Computed values

Compound & Symmetry & System & Functional & Result \\
\hline
K2TeCl6 & P21/c & holes & r2SCAN+SOC & Seebeck coefficient S at T = 300 K and doping concentration 1e+18 cm⁻³ 669 uV/K; Seebeck coefficient S at T = 300 K and doping concentration 1e+19 cm⁻³ 472 uV/K; Seebeck coefficient S at T = 300 K and doping concentration 1e+20 cm⁻³ 279 uV/K; Seebeck coefficient S at T = 300 K and doping concentration 1e+21 cm⁻³ 114 uV/K \\
MgVO2 & Fd-3m & at 600 K & r2SCAN+U & cubic anharmonic force as a percentage of the harmonic force at classical thermal displacements 21; 4ph percentage of the scattering rate of heat-carrying modes 10 \\
orthorhombic ordered MgSn$_{0.5}$Ge$_{0.5}$N$_2$ & Pmn2$_1$, #31 & - & DFT-r2SCAN & rms vibrational amplitude of magnesium along a single axis at T = 298 K 0.071 angstrom; rms vibrational amplitude of tin along a single axis at T = 298 K 0.061 angstrom; rms vibrational amplitude of germanium along a single axis at T = 298 K 0.057 angstrom; rms vibrational amplitude of nitrogen along a single axis at T = 298 K 0.069 angstrom \\
ThHTeI & R3m & at 300 K & r2SCAN+rVV10 & 50% thermal conductivity accumulation frequency 38 cm-1; 90% thermal conductivity accumulation frequency 84 cm-1 \\